single interstitial Pt atom in a-InGaZnO4, +3 charge state, Fermi level at the middle of the gap, averaged over supercells using the most stable site in each by r²SCAN+rVV10 on r²SCAN geometries (remark: not checked against measurements; a learned potential made the glass) -> insertion energy relative to bulk Pt 0.76 eV, E_sol (ref. free Pt atom) -5.35 eV
cubic trimolybdenum silicide (Pm-3n), Ca substitutional on Si, element-rich limits at μi = μi(pure element) or where a vacancy formation energy reaches zero, other compounds neglected by optB86b-vdW on r²SCAN geometries (remark: not checked against measurements) -> solution energy of Ca under Mo-rich conditions, relative to bulk Ca 3.57 eV, solution energy of Ca under Si-rich conditions, relative to bulk Ca 4.79 eV